DFT results

| compound | space group | theory | calculated band gap [eV] |
|---|---|---|---|
| tetragonal MgCu₂HfTe₄ | I-42m, #121 | DFT-HSE06 | 1.87 |